gallium vacancy point defect sitting on the 180° wall between polar domains, wall plane (21-30), in GaN with the wurtzite (B4) structure, IDB* wall with one kink per 2.5 unit cells, moving by kink propagation, q = -3, wall area per defect 87 Å² | r²SCAN+rVV10 (remark: not checked against measurements; uncorrected for its images' field, which can attract the wall) | energy barrier for the domain wall to step through the defect in the easier direction 0.341 eV | energy barrier for the domain wall to step through the defect in the harder direction 0.344 eV | overall migration barrier of the domain wall past the defect in the easier direction 1.745 eV | overall DW propagation barrier across the defect site (harder direction) 1.931 eV
first transition state in the aqueous cleavage of the In-O bond of [In(OH)3-OSi(OH)3]⁻ (a cluster model of a silicate of In) by HF with H3O⁺, 3 further explicit waters, etchant at 1 mol/L, its parts already together, a path on which the metal first binds the new group; at this point: In-F forms | B3LYP-D4/C-PCM | In–O(leaving group) distance 2.044 angstrom | abs(ν_imag) 104 1/cm | forming In–F bond distance 2.809 angstrom | bond angle between the attacking and departing groups 88 degrees
amorphous InGaZnO4 surface at a coverage of 6.9 OH per nm², Si atom (in C6H18N3Si; bonded to 3 N, and to O of the surface) of reacted SiH(NMe2)3 (split into C6H18N3Si (on O) and H (on Ga)), θ = 0.86 nm⁻² | HSE06 ΔSCF on r²SCAN+rVV10 geometries (remark: its lab check passed, but had no case like this; one small patch, and a learned potential made the glass; the surface is metastable, as it has a lower form; other products may be lower) | Si 2p3/2 BE (vs. E_vac of the adsorbate-free surface, one-point calibration to experiment) 106.48 eV
amorphous In-Ga oxide (In:Ga = 1:2), O atom (neighbours Ga at 1.90 Å (which has 5 O), In at 2.04 Å (6 O), In at 2.07 Å (5 O); 3.62 Å from the defect) at an O vacancy (charge 0; the missing O was bonded to 1 In and 2 Ga; nearest metals Ga at 1.4 Å, Ga at 2.0 Å, In at 2.1 Å, Ga at 3.4 Å and Ga at 3.4 Å) | HSE06 on r²SCAN geometries (remark: such values missed their lab check; a learned potential made the glass) | oxygen-17 quadrupolar coupling C_Q 4.36 MHz | asymmetry parameter of the nuclear quadrupole interaction 0.47
clean (100)-oriented TiN surface, reaction [C5H7O2]* + MoOF4 → F* + [C5H7O2]MoOF3* at a full inhibitor layer of acetylacetone (enol) (bound by Hacac → C5H7O2* + ½ H2; 3.4 per nm²), 1.78 nm² periodic slab, gas held at 10 Pa | transition-state theory on r²SCAN+rVV10 (remark: not checked against measurements; each molecule is taken to wait as the bound ion; its electronic state is in doubt; the adsorbed precursor is ionized, so this holds only at about one per cell; the product can fall back, so it assumes a further step that takes 1 s; with estimated vibrations) | log10(r_net / s⁻¹) per site at 250 °C, competing reactions neglected -8.2 | log10(r_net / s⁻¹) per site at 400 °C, competing reactions neglected -6.9 | log10(r_net / s⁻¹) per site at 550 °C, competing reactions neglected -7.3
pristine Ru(0001), surface Ru atom (bonded to H and 9 Ru, and to C of the adsorbate; level with the adsorbate-free surface's top heavy atom; one of 5 alike) beside intact adsorbed (2,4-dimethylpentadienyl)(ethylcyclopentadienyl)ruthenium, θ = 0.99 nm⁻² | r²SCAN on r²SCAN+rVV10 geometries (remark: partly dissociated, with a bond stretched by over 18%) | net Bader charge of the ruthenium atom in the ground state 0.04 e | net Bader charge of the core-ionized ruthenium atom, core-hole charge included -0.24 e | peak-to-peak variation of the initial-state ruthenium 3d5/2 shift among like atoms 0.07 eV
gas-phase dissociative ionization e⁻ + TaEtCl3 → TaEtCl2⁺ (rearranged) + Cl + 2 e⁻ | ωB97M-V//ωB97X-D3(BJ) (remark: not checked against measurements) | thermochemical threshold at 0 K 11.35 eV
V_O at the 180° (100) DW in polar o-phase Hf0.5Zr0.5O2 (Pca2_1), same sign of tetragonal distortion in both domains, no polar-layer offset, cations layered along [001], defect of charge +2 at fractional coordinates (0.25, 0.25, 0.25) of the paraelectric parent, 4-coordinated oxygen site, wall area 51 Å² per defect, oxygen stays within its cation tetrahedron as the wall moves | HSE06 on r²SCAN+rVV10 geometries (remark: not checked against measurements; depends on the cell's width) | energy barrier for moving the defect-free domain wall over the same wall area 0.297 eV